NaGdTi2O6 [Pmn21, No. 31]; r²SCAN shifted to the HSE06 gap; energy at which direct absorption first reaches 1 per micrometre: 4.11 eV; theoretical absorption edge offset above E$_g$: 0.12 eV; energy at which direct absorption first reaches 10 per micrometre: 4.44 eV; absorption coefficient at 589 nm from direct transitions: 0.00 per μm; ideal PCE at 0.5 μm absorber thickness (direct transitions only): 0.0 %
C$_{30}$H$_{24}$F$_8$N$_4$O$_8$ [P$\bar{1}$]; r²SCAN+rVV10; C 2p PDOS per atom integrated over occupied states: 2.5; occupied C 2p band centre relative to the VBM: -5.59 eV; H 1s PDOS per atom integrated over occupied states: 0.6; occupied H 1s band centre relative to the VBM: -5.94 eV; O 2p PDOS per atom integrated over occupied states: 4.7; occupied O 2p band centre relative to the VBM: -3.52 eV
LuGa$_3$ [Pm$\bar{3}$m]; DFT (r2SCAN); Lu 5d projected DOS at the Fermi level (states/eV per Lu atom): 0.44; Lu 4f projected DOS at the Fermi level (states/eV per Lu atom): 0.008; Ga 4s projected DOS at the Fermi level (states/eV per Ga atom): 0.13; Ga 4p projected DOS at the Fermi level (states/eV per Ga atom): 0.25
Zr$_3$GeP [Cmcm]; DFT (r2SCAN); DOS at the Fermi level: 0.66 per eV per atom
La2MgPd5 [I4mm]; DFT (r2SCAN); volume-normalised absorption cross-section of a small spherical particle in water over 400–700 nm: 17 μm²/μm³; volume-normalised absorption cross-section of a small spherical particle in water over 700–1350 nm: 5.6 μm²/μm³
C$_{10}$H$_8$Br$_2$Cl$_2$N$_2$Pt [P$\bar{1}$]; r²SCAN+rVV10; atomic volume: 13 Å³/atom
beta-krypton difluoride [P4$_2$/mnm]; r²SCAN + spin-orbit coupling; spin-splitting energy ΔE (VB): 0.00 meV; valence-band spin-splitting strength α$_v$: 0.00 eV Å; magnitude of the conduction-band spin splitting: 0.00 meV; conduction-band spin-splitting constant α: 0.00 eV Å
ScCo4Ga3 [P4/mmm]; DFT (r2SCAN); ε$_2$ at 3 eV excluding the intraband (Drude) term: 13; ε$_2$ at 5 eV excluding the intraband (Drude) term: 12